Simulation summary

Co2Ni2Cu3 (Imm2) / MACE-MPA-0 (machine-learned potential) / enthalpy of formation 0.1 eV atom⁻¹
cubic Pt-Zn compound PtZn7 (Fm-3m) / SevenNet-0 (machine-learned potential) / enthalpy of formation -0.2 eV atom⁻¹
monoclinic ZrPdNi2Si4 (zirconium palladium nickel silicide) (Pm) / DFT-LDA (remark: doubtful: it includes the strain energy of another functional's geometry) / enthalpy of formation -0.6 eV atom⁻¹
tetragonal PuSi3 (plutonium silicide) (P4/mmm) / r2SCAN-L (remark: doubtful: it includes the strain energy of another functional's geometry) / enthalpy of formation -0.3 eV atom⁻¹
trigonal Ni-Pd-Au-In compound Ni2Pd4Au3In3 (P3m1) / DFT-LDA (remark: doubtful: it includes the strain energy of another functional's geometry) / enthalpy of formation -0.2 eV atom⁻¹
CoV2Si2 (P4/mbm) / DFT (PBEsol) / enthalpy of formation -0.5 eV atom⁻¹
orthorhombic Fe-Pt-Pd compound FePt2Pd (Pmmm) / HSE06 hybrid DFT / enthalpy of formation -0.4 eV atom⁻¹
cubic Sr-Au-In compound Sr2Au6In (Fm-3m) / vdW-DF3-opt2 (remark: doubtful: it includes the strain energy of another functional's geometry) / enthalpy of formation -0.5 eV atom⁻¹
B2 uranium monoantimonide / HSE06 hybrid DFT / enthalpy of formation -0.8 eV atom⁻¹ [experimental value: USb (Fm-3m): formation enthalpy = -139 kJ/mol (298.15 K, direct reaction calorimetry)]
orthorhombic lutetium orthotantalate (LuTaO4) (Cmc21) / revTPSS (remark: doubtful: it includes the strain energy of another functional's geometry) / enthalpy of formation -3.1 eV atom⁻¹
rhombohedral MgCd2Sn2Se5 (magnesium cadmium tin selenide) (R-3m) / DFT-LDA (remark: doubtful: it includes the strain energy of another functional's geometry) / enthalpy of formation -0.6 eV atom⁻¹
chalcopyrite zinc germanium diarsenide / PET-OMat-S (machine-learned potential) / enthalpy of formation -0.2 eV atom⁻¹ [experimental value: formation enthalpy = -73.2 kJ/mol]
Pd7AuAl8 (Cm) / r2SCAN meta-GGA / enthalpy of formation -0.7 eV atom⁻¹
Co3NiSe4S4 (C2/m) / DFT-LDA (remark: doubtful: it includes the strain energy of another functional's geometry) / enthalpy of formation -0.5 eV atom⁻¹
triclinic C10H7Br2NO3S (P-1) / DFT-LDA (remark: doubtful: it includes the strain energy of another functional's geometry) / enthalpy of formation -0.3 eV atom⁻¹
Ti2Cu3Ga (Cmmm) / r2SCAN meta-GGA (remark: doubtful) / enthalpy of formation -0.1 eV atom⁻¹
orthorhombic NbRb3Se3Te (Cmc21), Cm atomic arrangement with 40% mixed pairs / MS2 (remark: doubtful: it includes the strain energy of another functional's geometry) / enthalpy of formation -1.1 eV atom⁻¹
Pb2SnZn2Te5 (R3m) / DFT (PBEsol) / enthalpy of formation -0.2 eV atom⁻¹
tetragonal Ag-Ru compound Ag4Ru5 (I4/mmm) / r2SCAN meta-GGA / enthalpy of formation 0.2 eV atom⁻¹
tetragonal Sc-Ag-Sn compound Sc5Ag4Sn (P4/mmm) / HSE06 hybrid DFT / enthalpy of formation -0.4 eV atom⁻¹
monoclinic NaCu7O4 (sodium copper oxide) (C2/m) / vdW-DF-cx (remark: doubtful: it includes the strain energy of another functional's geometry) / enthalpy of formation -0.5 eV atom⁻¹
orthorhombic Rh-Pt compound RhPt5 (Cmmm) / BLYP (remark: doubtful: it includes the strain energy of another functional's geometry) / enthalpy of formation 0.1 eV atom⁻¹
W3S2Se4 (P3m1) / HSE06+D3(BJ) (remark: doubtful: it includes the strain energy of another functional's geometry) / enthalpy of formation -0.7 eV atom⁻¹
hexagonal V4C2SnGe (P-6m2) / AM05 (remark: doubtful: it includes the strain energy of another functional's geometry) / enthalpy of formation -0.5 eV atom⁻¹